According to HSE06, Cu1 Hf4 Zn1 in P4/mmm has a formation energy from the elements of -0.16 eV per atom. At the SOGGA level, InMnP in P4/nmm shows a formation energy from the elements of -0.23 eV per atom. According to WC, Cd1 Pb6 Se7 in I4/mmm (remark: doubtful: it includes the strain energy of another functional's geometry) has a formation energy from the elements of -0.51 eV per atom. At the GAM level, Hf1 N4 Nb1 Zr2 in Pmmm shows a formation energy from the elements of -0.86 eV per atom. At the HSE06 level, Ag2 Cu2 Sb1 Sn1 in P4mm shows a formation energy from the elements of 0.04 eV per atom. According to N12, AlPS2Se2 in C2 (remark: doubtful: it includes the strain energy of another functional's geometry) has a formation energy from the elements of -0.41 eV per atom. According to PBEsol, Al1 Mo1 Zn2 in P4/mmm has a formation energy from the elements of -0.09 eV per atom. At the SevenNet-0 (machine-learned potential) level, Cu1 Ni1 Pt2 in Pmmm shows a formation energy from the elements of -0.11 eV per atom. At the r²SCAN level, Si4 Ti1 Zn2 Zr1 in P4mm shows a formation energy from the elements of -0.39 eV per atom. At the optB86b-vdW level, Al3 Cu2 Ni1 Y3 in P-62m (remark: doubtful: it includes the strain energy of another functional's geometry) shows a formation energy from the elements of -0.54 eV per atom. According to PBEsol, WCu3 in Pmm2 has a formation energy from the elements of 0.33 eV per atom. At the LDA level, C4 Si1 Ta1 V2 in P3m1 (remark: doubtful: it includes the strain energy of another functional's geometry) shows a formation energy from the elements of 0.11 eV per atom. At the PET-OMAD-S (machine-learned potential) level, Cu3 Nb1 Ru3 Ta1 in P4mm shows a formation energy from the elements of -0.04 eV per atom. At the r²SCAN level, Au1 Ge1 La1 Zn2 in Imm2 shows a formation energy from the elements of -0.61 eV per atom. According to PBEsol, Al1 La1 N1 Y2 in P4/mmm has a formation energy from the elements of -0.92 eV per atom. According to r²SCAN, Na1 P1 Zn1 in P4/nmm has a formation energy from the elements of -0.53 eV per atom. According to rSCAN, Ni1 Ta2 Ti3 in R-3m (remark: doubtful: it includes the strain energy of another functional's geometry) has a formation energy from the elements of -0.09 eV per atom. According to r²SCAN, Cs2 S2 Se2 Sr1 Zn2 in C2/m has a formation energy from the elements of -1.46 eV per atom. According to GAM, HfNbZn6 in P4/mmm has a formation energy from the elements of -0.10 eV per atom. At the PET-OMAD-S (machine-learned potential) level, Au1 Na1 Rb1 Sb1 in Ama2 shows a formation energy from the elements of -0.39 eV per atom. According to r²SCAN, As2 Mg1 O6 in P-31m has a formation energy from the elements of -1.82 eV per atom. According to PET-MAD-S 1.6 (machine-learned potential), Cs1 F6 K1 Ti1 in P312 has a formation energy from the elements of -3.52 eV per atom. At the vdW-DF3-opt1 level, As4 In2 Sn1 Zn1 in I-42m shows a formation energy from the elements of -0.20 eV per atom. According to HSE06, C4 Nb2 Ru1 W1 in P3m1 (remark: doubtful: it includes the strain energy of another functional's geometry) has a formation energy from the elements of -0.01 eV per atom. According to LAK, C1 La1 Si2 Ti2 in P4/mmm (remark: doubtful: it includes the strain energy of another functional's geometry) has a formation energy from the elements of -0.79 eV per atom. At the r²SCAN level, Mo2 N3 Ta1 in Amm2 shows a formation energy from the elements of -0.71 eV per atom. According to r2SCAN+D3(BJ), SrCaSn2O6 in Imm2 has a formation energy from the elements of -2.54 eV per atom. At the PET-OMAD-S (machine-learned potential) level, Al2 Cd1 Ga1 Zn1 in I4mm shows a formation energy from the elements of 0.08 eV per atom. According to PBEsol, S4 Ti5 in I4/m has a formation energy from the elements of -1.42 eV per atom. According to HSE06, Ra1 Se1 Sr1 Te1 in R3m has a formation energy from the elements of -2.03 eV per atom. According to HSE06, SrMgAu2Si2 in P-3m1 has a formation energy from the elements of -0.47 eV per atom. According to r²SCAN, Al3 Co1 Ni2 Zr3 in P-62m has a formation energy from the elements of -0.61 eV per atom.